Simulation summary

Q: What does the study of doping limits (r2SCAN, against HSE06's band edges) give for Cu2InGaS4 (I-4, no. 82)?
A: The Fermi-level limit for hole doping, measured upward from the top of the valence band is -0.18 eV and the E_C − E_F at the n-type doping limit is 0.20 eV.

Q: What does the study of doping limits (r2SCAN+rVV10, against HSE06's band edges) give for Ga3SiCN3 (P3m1, no. 156)?
A: The Fermi-level limit for hole doping, measured upward from the top of the valence band is 1.98 eV and the E_C − E_F at the n-type doping limit is 1.08 eV.

Q: What does the study of doping limits (r2SCAN+rVV10, against HSE06's band edges) give for CsCuSe4 (P212121, no. 19)?
A: The Fermi-level limit for hole doping, measured upward from the top of the valence band is -0.40 eV.

Q: What does the study of doping limits (r2SCAN+rVV10, against HSE06's band edges) give for CoSc7Br12 (R-3, no. 148)?
A: The Fermi-level limit for hole doping, measured upward from the top of the valence band is -0.66 eV.

Task: estimate the the study of doping limits (r2SCAN+rVV10, against HSE06's band edges) result for AgInSnS4 (Imma, no. 74).
Answer: Fermi-level limit for hole doping, measured upward from the top of the valence band 0.69 eV and E_C − E_F at the n-type doping limit -0.28 eV

Task: estimate the the study of doping limits (r2SCAN+rVV10, against HSE06's band edges) result for InNbO3 (R-3, no. 148).
Answer: Fermi-level limit for hole doping, measured upward from the top of the valence band -0.37 eV

Q: What does the study of doping limits (r2SCAN, against HSE06's band edges) give for Pr2O2S (P-3m1)?
A: The Fermi-level limit for hole doping, measured upward from the top of the valence band is 0.52 eV and the E_C − E_F at the n-type doping limit is -0.57 eV.

Q: What does the study of doping limits (r2SCAN, against HSE06's band edges) give for CdAl4Sb4S (Cm)?
A: The Fermi-level limit for hole doping, measured upward from the top of the valence band is -0.34 eV and the E_C − E_F at the n-type doping limit is 0.69 eV.

Q: What does the study of doping limits (r2SCAN, against HSE06's band edges) give for AgMg2InSe4 (Pmn21)?
A: The Fermi-level limit for hole doping, measured upward from the top of the valence band is 0.76 eV and the E_C − E_F at the n-type doping limit is 0.24 eV.

Task: estimate the the study of doping limits (r2SCAN, against HSE06's band edges) result for β-zinc phosphate (P21/c, no. 14).
Answer: Fermi-level limit for hole doping, measured upward from the top of the valence band 1.74 eV

Q: What does the study of doping limits (r2SCAN, against HSE06's band edges) give for chalcopyrite AgInSe2 (I-42d)?
A: The Fermi-level limit for hole doping, measured upward from the top of the valence band is -0.06 eV and the E_C − E_F at the n-type doping limit is -0.29 eV.

Q: What does the study of doping limits (r2SCAN, against HSE06's band edges) give for barium zinc fluoride (BaZnF4) (Cmc21, no. 36)?
A: The Fermi-level limit for hole doping, measured upward from the top of the valence band is 0.10 eV.

Task: estimate the the study of doping limits (r2SCAN, against HSE06's band edges) result for hafnium oxide phosphate (Hf2O(PO4)2) (Cmce, no. 64).
Answer: Fermi-level limit for hole doping, measured upward from the top of the valence band 0.97 eV and E_C − E_F at the n-type doping limit 1.13 eV

Q: What does the study of doping limits (r2SCAN+rVV10, against HSE06's band edges) give for HgCdSeS (Cc, no. 9)?
A: The Fermi-level limit for hole doping, measured upward from the top of the valence band is 0.07 eV, the E_C − E_F at the n-type doping limit is -0.68 eV and the lower of the n-type and p-type doping limits is -0.68 eV.

Q: What does the study of doping limits (r2SCAN, against HSE06's band edges) give for BiTaO4 (P-1)?
A: The Fermi-level limit for hole doping, measured upward from the top of the valence band is 1.04 eV.

Task: estimate the the study of doping limits (r2SCAN, against HSE06's band edges) result for SnIrS (P21/c).
Answer: Fermi-level limit for hole doping, measured upward from the top of the valence band -0.52 eV and E_C − E_F at the n-type doping limit -0.56 eV

Task: estimate the the study of doping limits (r2SCAN, against HSE06's band edges) result for LiNbO3-type zinc metatitanate.
Answer: Fermi-level limit for hole doping, measured upward from the top of the valence band 2.05 eV and E_C − E_F at the n-type doping limit 0.91 eV

Task: estimate the the study of doping limits (r2SCAN, against HSE06's band edges) result for SnGeO4 (Cmmm).
Answer: Fermi-level limit for hole doping, measured upward from the top of the valence band 0.89 eV and E_C − E_F at the n-type doping limit -1.83 eV

Q: What does the study of doping limits (r2SCAN, against HSE06's band edges) give for SrAg2SiSe4 (I-42m, no. 121)?
A: The Fermi-level limit for hole doping, measured upward from the top of the valence band is -1.01 eV, the E_C − E_F at the n-type doping limit is 0.80 eV and the larger of the n-type and p-type doping limits is 0.80 eV.

Task: estimate the the study of doping limits (r2SCAN+rVV10, against HSE06's band edges) result for CuGeAsS (Pmn21, no. 31).
Answer: Fermi-level limit for hole doping, measured upward from the top of the valence band -0.96 eV and E_C − E_F at the n-type doping limit 0.031 eV

Q: What does the study of doping limits (r2SCAN, against HSE06's band edges) give for ZnAl2GeN4 (Pmn21, no. 31)?
A: The Fermi-level limit for hole doping, measured upward from the top of the valence band is 2.08 eV and the E_C − E_F at the n-type doping limit is 1.41 eV.

Task: estimate the the study of doping limits (r2SCAN, against HSE06's band edges) result for Cu4ZnP10 (R3m, no. 160).
Answer: Fermi-level limit for hole doping, measured upward from the top of the valence band 0.09 eV

Q: What does the study of doping limits (r2SCAN+rVV10, against HSE06's band edges) give for CdAl4P4Se (Cm, no. 8)?
A: The Fermi-level limit for hole doping, measured upward from the top of the valence band is 0.62 eV and the E_C − E_F at the n-type doping limit is 0.305 eV.

Task: estimate the the study of doping limits (r2SCAN, against HSE06's band edges) result for NaSrZrSbO6 (F-43m, no. 216).
Answer: Fermi-level limit for hole doping, measured upward from the top of the valence band 2.47 eV

Q: What does the study of doping limits (r2SCAN, against HSE06's band edges) give for LaGaTe2 (R-3m, no. 166)?
A: The Fermi-level limit for hole doping, measured upward from the top of the valence band is 0.27 eV and the E_C − E_F at the n-type doping limit is 0.84 eV.

Q: What does the study of doping limits (r2SCAN, against HSE06's band edges) give for Cs2Te3 (Cmc21, no. 36)?
A: The Fermi-level limit for hole doping, measured upward from the top of the valence band is 0.04 eV.

Q: What does the study of doping limits (r2SCAN, against HSE06's band edges) give for CsPbBr3 (Pnma)?
A: The Fermi-level limit for hole doping, measured upward from the top of the valence band is 0.04 eV.

Task: estimate the the study of doping limits (r2SCAN+rVV10, against HSE06's band edges) result for Tl2Cu2GeSe4 (Ibam).
Answer: Fermi-level limit for hole doping, measured upward from the top of the valence band 0.04 eV and E_C − E_F at the n-type doping limit -0.05 eV

Q: What does the study of doping limits (r2SCAN, against HSE06's band edges) give for cubic perovskite barium zirconate?
A: The Fermi-level limit for hole doping, measured upward from the top of the valence band is 0.88 eV and the E_C − E_F at the n-type doping limit is -0.67 eV.

Task: estimate the the study of doping limits (r2SCAN, against HSE06's band edges) result for Ga4SnSb2Te (I-4, no. 82).
Answer: Fermi-level limit for hole doping, measured upward from the top of the valence band 0.11 eV and E_C − E_F at the n-type doping limit 0.37 eV

Q: What does the study of doping limits (r2SCAN, against HSE06's band edges) give for rock-salt CaO (Fm-3m)?
A: The Fermi-level limit for hole doping, measured upward from the top of the valence band is -0.06 eV, the E_C − E_F at the n-type doping limit is -0.31 eV and the lower of the n-type and p-type doping limits is -0.31 eV.

Q: What does the study of doping limits (r2SCAN, against HSE06's band edges) give for Rb2ZnSnSe4 (I-4, no. 82)?
A: The Fermi-level limit for hole doping, measured upward from the top of the valence band is 0.29 eV and the E_C − E_F at the n-type doping limit is 0.40 eV.